Within r2SCAN meta-GGA, YMn2Si2 [I4/mmm] is found to have a net magnetic moment μ of 0.0 μB/atom.